1. in-plane diffusion of Si in the Σ = 7 (321)[-111] symmetric tilt grain boundary of Al (fcc): PBEsol (remark: the same calculation in r2SCAN missed its lab check) Si_Al–V_Al pair migration barrier along [-111] 0.58 eV, Si_Al–V_Al pair migration barrier along [1-45] 0.58 eV, Em^[-111] (Si interstitial/interstitialcy) 0.88 eV, Em^[1-45] (Si interstitial/interstitialcy) 0.88 eV